We ran r2SCAN, from the optical spectrum on Ag16O5 (P-42m, No. 111) and found that its plasma frequency ωp of the free electrons is 1.82 eV.
We ran HSE06 on K2CsAs7P4 (P21/c, No. 14) and found that its calculated energy gap is 2.08 eV.
When scheelite-type YAsO4 (I41/a) is calculated with HSE06, the magnetization M is 0.00 μB per atom.
We ran the Bethe-Salpeter equation (on r2SCAN's bands) on K5BN2Cl2 (Immm, No. 71) and found that its lowest singlet exciton binding energy from the Bethe–Salpeter equation is 0.900 eV, its energy of the first non-dark singlet exciton relative to the lowest singlet is 218 meV and its singlet–triplet exchange splitting of the lowest exciton is 38.1 meV.
When PbNi2Tb (Fm-3m, No. 225) is calculated with r2SCAN, the mass per unit volume is 11.52 g/cc, the energy above the lowest-energy combination of other phases is 156 meV/atom and the Fermi-level density of states is 0.72 per eV per atom.
When Ru2LuSi2 (I4/mmm, No. 139) is calculated with r2SCAN, the heat of formation is -0.93 eV atom⁻¹.
We ran HSE06 on Bi3IrRh2Zr3 (P3m1, No. 156) and found that its calculated energy gap is 1.44 eV.
We ran r2SCAN on TiTcH (P4/mmm) and found that its heat of formation is -0.25 eV atom⁻¹.